Calculated properties

Calculations on Rb2Sr2WO6 [No. 12] with r2SCAN with spin–orbit coupling yield a VB spin splitting of 0.00 meV, a valence-band spin-splitting constant of 0.00 eV Å, a conduction-band spin splitting of 0.00 meV and a conduction-band spin-splitting coefficient α of 0.00 eV Å.